MnRh4Al3 in Pmmm
functional: r2SCAN
average QTAIM charge of Mn: 0.84 e
average QTAIM charge of Rh: -1.74 e
average QTAIM charge of Al: 2.04 e